DFT results

PBEsol on r2SCAN geometries predicts that W impurity in RhAl (space group Pm-3m) (chemical potentials bounded by the elemental phases or spontaneous vacancy formation, competing compounds not considered) (remark: the same calculation in r2SCAN missed its lab check) has an equilibrium activation energy for diffusion by the Rh vacancy mechanism, relative to its most stable site (Rh-rich limit) of 7.09 eV, an activation energy for Al-vacancy-mediated diffusion at equilibrium under Rh-rich conditions, referenced to the most stable site of 3.31 eV, an activation energy for Rh-vacancy-mediated diffusion at equilibrium under Al-rich conditions, referenced to the most stable site of 3.71 eV and an equilibrium activation energy for diffusion by the Al vacancy mechanism, relative to its most stable site (Al-rich limit) of 7.67 eV.